[DFT (PBEsol)] IrFe3Hf2 (P63/mmc): highest spin polarisation of the phonon-limited conductivity along any direction = 0.00 %, magnitude of the mean spin polarization P of the phonon-limited conductivity = 0.00 %, electrical resistivity due to phonon scattering at room temperature along the least resistive direction = 64.69 uOhm cm
[Boltzmann equation in PET-MAD, on a structure that the potential relaxed and DFT didn't, with Te's mass set to 38] spinel Sc2MgTe4, temperature: 300, mass of: Te, mass: 38.0: average κL at room temperature (MLIP, BTE, one element's mass modified) = 6.06 W/m·K, κL along the highest-κL direction with one element's mass modified (BTE, MLIP, 300 K) = 6.06 W/m·K, Boltzmann-transport lattice thermal conductivity κl along the poorest-conducting direction at room temperature from a machine-learned force field after mass substitution on one element = 6.06 W/m·K, MLIP-BTE phonon thermal conductivity anisotropy factor (highest/lowest direction) at room temperature with one element's atomic mass modified = 1.00, isotopically pure κ_lat at room temperature (orientational average, phonon BTE, machine-learned force field, mass substitution on one element) = 6.10 W/m·K, mean relative phonon linewidth at room temperature (BTE, machine-learning potential, one element's mass changed) = 1.24 %
[r2SCAN+rVV10] Be2MgP2 (P-3m1): bulk modulus B = 95 GPa
[r2SCAN+rVV10] Cs2SiSe3 (C2/m): mass per unit volume = 4.06 g cm⁻³, formation energy with respect to competing phases = -34 meV/atom, cohesion energy = 3.60 eV atom⁻¹